[DFT (PBEsol)] intermetallic CrIr3 (space group P2/m) (remark: not the ground state; doubtful: it relaxed to a cell whose proportions differ from the given one's by over 8%): formation energy from the elements = -0.12 eV per atom
[PET-OMat-S (machine-learned potential)] Pt5SnP (space group P4/mmm): formation energy from the elements = -0.41 eV per atom
[r2SCAN meta-GGA] intermetallic W6RhNi (space group Pm-3): formation energy from the elements = 0.14 eV per atom
[HSE06 hybrid DFT] Mg6PtIn2 (space group P-62m) (remark: doubtful: it includes the strain energy of another functional's geometry): formation energy from the elements = -0.36 eV per atom
[BEEF-vdW] intermetallic TiNb2Ni2Ru (space group I4/mmm): formation energy from the elements = -0.28 eV per atom
[HSE06 hybrid DFT] TiV3C2P2 (space group P3m1): formation energy from the elements = -0.94 eV per atom
[DFT (PBEsol)] ZnTaN2 (space group I41/amd): formation energy from the elements = -0.58 eV per atom
[MACE-MPA-0 (machine-learned potential)] Hg4MgSe2Te3 (space group R3m): formation energy from the elements = -0.33 eV per atom
[r2SCAN meta-GGA] intermetallic HfPtNi2 (space group P4/mmm): formation energy from the elements = -0.74 eV per atom
[HSE06 hybrid DFT] lanthanum silver nitride (LaAgN) (space group P4/nmm): formation energy from the elements = -0.83 eV per atom
[DFT (PBEsol)] sodium indium aluminum selenide (Na2InAlSe4) (space group I-4): formation energy from the elements = -0.89 eV per atom
[PBEsol+D3(BJ)] magnesium zinc oxide (Mg7ZnO8) (space group Pmmm) (remark: doubtful: it includes the strain energy of another functional's geometry): formation energy from the elements = -2.88 eV per atom